GeSi2 (P3m1), -2.4% biaxial strain in the (11-20) plane | LDA | lowest optical phonon at the zone centre (negative if imaginary) 70.37 cm⁻¹
MgSnN2 (R3m), +2% (11-20) biaxial strain | PET-MAD-S 1.6 (machine-learned potential) | lowest optical phonon at the zone centre (negative if imaginary) 135.4 cm⁻¹
Mg3ZnSe4 (P4/mmm) | optB88-vdW | lowest optical phonon at the zone centre (negative if imaginary) -79.12 cm⁻¹
rock-salt TiN (Fm-3m), -3.6% uniaxial strain along [111] | PBE | lowest optical phonon at the zone centre (negative if imaginary) 518.9 cm⁻¹
In4PAs3 (R3m) | MACE-MPA-0 (machine-learned potential) | lowest optical phonon at the zone centre (negative if imaginary) 36.00 cm⁻¹
Al2PSb (R3m) | PBEsol | lowest optical phonon at the zone centre (negative if imaginary) 71.14 cm⁻¹
Sc4AlGaN6 (C2/m) | r2SCAN | lowest optical phonon at the zone centre (negative if imaginary) 42.14 cm⁻¹ | mean electronic relative permittivity 8.219 | long-wavelength refractive index (mean over directions) 2.867
PtAgCu2 (R-3m) | EAM (force field) | lowest optical phonon at the zone centre (negative if imaginary) 50.77 cm⁻¹
MgZnSi2O6 (R3) | SevenNet-0+D3(BJ) (machine-learned potential) | lowest optical phonon at the zone centre (negative if imaginary) 154.7 cm⁻¹
Pb3Ti2O7 (I4/mmm) | PBEsol | lowest optical phonon at the zone centre (negative if imaginary) -123.8 cm⁻¹
ZrNbN2 (P-6m2), +3% (0001) biaxial strain, out-of-plane dimension fixed | SevenNet-l3i5 (machine-learned potential) | lowest optical phonon at the zone centre (negative if imaginary) 126.6 cm⁻¹
α-PbO2-type SnO2, ε_[100] = -0.75%, uniaxial | PBEsol | lowest optical phonon at the zone centre (negative if imaginary) 136.3 cm⁻¹